Calculations on one impact of a neutral 50 eV Ar atom on amorphous Si3N4 bearing fluorine and NH in a rearranged geometry (incident 30° off normal, on a line 1.59 Å from H 1.0 Å below the top and 1.66 Å from N 1.8 Å below the top, slab at 0 K, depth measured down from the highest host atom, negative above it) with r²SCAN molecular dynamics (remark: the slab is thin for this impact; one trajectory, not a mean; a learned potential made the glass) yield a depth of the projectile at t = 27.5 fs of 1.22 Å, a depth of the projectile at t = 28.8 fs of 1.31 Å, a depth of the projectile at t = 101.9 fs of 1.93 Å, a depth of the projectile at t = 247.8 fs of 1.90 Å, a depth of the projectile at t = 369.3 fs of 2.09 Å and a depth of the projectile at t = 531.3 fs of 1.95 Å. Calculations on one impact of a neutral 35 eV Ar atom on substrate-free single-layer h-BN (incident along the normal, aimed at a point 0.1 Å from the middle of the widest gap between the top atoms, on a line that passes 1.35 Å from N at the top and 1.38 Å from B at the top, slab at 0 K, depths below the host's highest atom, negative above it) with r²SCAN molecular dynamics (remark: one trajectory, not a mean) yield a depth of the projectile at t = 66.9 fs of -0.57 Å, a depth of the projectile at t = 92.5 fs of -1.17 Å and a depth of the projectile at t = 114.2 fs of -1.81 Å. Calculations on one impact of a neutral 25 eV Ar atom on amorphous HfO2 with 6.7 OH per nm² (incident along the normal, on a line that passes 1.81 Å from H 0.8 Å below the top and 1.95 Å from O 1.2 Å below the top, slab at 0 K, depths below the host's highest atom, negative above it) with r²SCAN molecular dynamics (remark: one trajectory, not a mean; a learned potential made the glass) yield a depth of the projectile at t = 37.6 fs of 2.27 Å, a depth of the projectile at t = 45.9 fs of 2.86 Å, a depth of the projectile at t = 53.4 fs of 3.12 Å, a depth of the projectile at t = 77.4 fs of 2.44 Å, a depth of the projectile at t = 113.4 fs of 0.46 Å and a depth of the projectile at t = 140.4 fs of -1.10 Å. Calculations on one impact of a neutral 15 eV Ar atom on bare TiN(100) (incident along the normal, on a line that passes 1.08 Å from N at the top and 1.12 Å from Ti 0.2 Å below the top, slab at 0 K, depths below the host's highest atom, negative above it) with r²SCAN molecular dynamics (remark: one trajectory, not a mean) yield a depth of the projectile at t = 61.5 fs of -1.17 Å, a depth of the projectile at t = 81.2 fs of -1.74 Å, a depth of the projectile at t = 98 fs of -2.40 Å, a depth of the projectile at t = 112 fs of -2.98 Å, a depth of the projectile at t = 126.1 fs of -3.57 Å and a depth of the projectile at t = 140.1 fs of -4.16 Å. Calculations on one impact of a neutral 75 eV Ar atom on Cl-terminated Si(100)-(2×1) (one Cl per dimer atom) (polar angle 0°, aim offset 0.1 Å from the middle of the largest open gap between the top atoms, incoming line 1.90 Å from Si (1.2 Å below top) and 0.15 Å from Si (2.5 Å below top), 0 K substrate, depths below the host's highest atom, negative above it) with r²SCAN molecular dynamics (remark: the slab is thin for this impact; one trajectory, not a mean) yield a depth of the projectile at t = 523.4 fs of 3.31 Å. Calculations on one impact of a neutral 35 eV Ar atom on adsorbate-free amorphous Al2O3 (incidence along the surface normal, impact parameter 0.79 Å with respect to O at 0.6 Å depth and 0.88 Å with respect to Al at 1.2 Å depth, surface temperature 0 K, depth counted downward from the top host atom) with r²SCAN molecular dynamics (remark: one trajectory, not a mean; a learned potential made the glass) yield a depth of the projectile at t = 42.8 fs of 0.25 Å, a depth of the projectile at t = 66.4 fs of 0.08 Å, a depth of the projectile at t = 109.7 fs of -0.63 Å, a depth of the projectile at t = 130.4 fs of -1.07 Å, a depth of the projectile at t = 149.7 fs of -1.48 Å and a depth of the projectile at t = 191 fs of -2.38 Å. Calculations on one impact of a neutral 15 eV Ar atom on freestanding graphene (incidence: normal, aim offset: 0.1 Å from center of widest top-layer gap, impact parameters: 1.32 Å (C, top) and 1.36 Å (C, top), slab: 0 K, depth origin: highest host atom (negative = above)) with r²SCAN molecular dynamics (remark: one trajectory, not a mean) yield a depth of the projectile at t = 1.3 fs of -3.19 Å, a depth of the projectile at t = 9 fs of -2.54 Å, a depth of the projectile at t = 16.9 fs of -1.90 Å, a depth of the projectile at t = 27.4 fs of -1.31 Å, a depth of the projectile at t = 32.5 fs of -1.21 Å and a depth of the projectile at t = 63.7 fs of -1.79 Å. With r²SCAN molecular dynamics, we obtain for one impact of a neutral 25 eV Xe atom on amorphous SiO2 with Si-CH3 at a density of 4.1 nm⁻² (incidence angle 0° from the normal, closest approach of the incident line 0.98 Å to H 1.2 Å up and 1.54 Å to H 1.4 Å up from the top, substrate temperature 0 K, depths taken below the uppermost host atom, with negative values above it) (remark: one trajectory, not a mean; a learned potential made the glass) a depth of the projectile at t = 1.3 fs of -4.40 Å, a depth of the projectile at t = 11.8 fs of -3.76 Å, a depth of the projectile at t = 22.3 fs of -3.13 Å, a depth of the projectile at t = 34.3 fs of -2.45 Å, a depth of the projectile at t = 46.3 fs of -1.84 Å and a depth of the projectile at t = 61.3 fs of -1.18 Å. Calculations on one impact of a neutral 5 eV H atom on monolayer of WS2 (incident along the normal, on a line that passes 0.49 Å from S at the top and 1.42 Å from W 1.6 Å below the top, slab at 0 K, depths below the host's highest atom, negative above it) with r²SCAN molecular dynamics (remark: one trajectory, not a mean) yield a depth of the projectile at t = 11.3 fs of -1.01 Å, a depth of the projectile at t = 13.4 fs of -1.21 Å, a depth of the projectile at t = 17.6 fs of -1.60 Å, a depth of the projectile at t = 21.8 fs of -1.96 Å, a depth of the projectile at t = 28 fs of -2.48 Å and a depth of the projectile at t = 32.2 fs of -2.83 Å. Calculations on one impact of a neutral 50 eV Ar atom on clean (110)-oriented molybdenum surface (polar angle of incidence 55°, impact parameters of 1.28 Å and 1.59 Å with respect to two first-layer Mo atoms, surface temperature 0 K, depth counted downward from the top host atom) with r²SCAN molecular dynamics (remark: one trajectory, not a mean) yield a depth of the projectile at t = 0.8 fs of -4.18 Å, a depth of the projectile at t = 5 fs of -3.80 Å, a depth of the projectile at t = 9.2 fs of -3.43 Å, a depth of the projectile at t = 13.4 fs of -3.06 Å, a depth of the projectile at t = 17.6 fs of -2.69 Å and a depth of the projectile at t = 21.8 fs of -2.32 Å. Calculations on one impact of a neutral 25 eV He atom on bare W(100) (incident along the normal, on a line that passes 1.63 Å from W at the top and 1.06 Å from W 1.5 Å below the top, slab at 0 K, at the moment of the greatest force on the projectile) with r²SCAN molecular dynamics (remark: the slab is thin for this impact; one trajectory, not a mean) yield a signed depth of the projectile from the uppermost host atom (positive downward) of 3.79 Å.